Calculated properties

| Compound | Space group | System | Method | Remark | Result |
|---|---|---|---|---|---|
| Ge1 Hf1 O8 Si1 Zr1 | Cm, No. 8 | - | DFT-r2SCAN | doubtful | mean electron effective mass 1.02 electron masses |
| C1 N3 Zr6 | R3, No. 146 | - | revPBE | - | density of states within about 0.2 eV of the Fermi level 0.621 states/eV per atom |
| Al2 Ba1 O6 Zr1 | P4/mmm, No. 123 | fixed BaAl₂TiO₆ cell | SCAN | - | mean electron effective mass 0.65 electron masses |
| Al5 Zn2 | C2/m, No. 12 | - | DFT-PBE | without LO-TO splitting | highest zone-center phonon frequency 308 cm⁻¹ |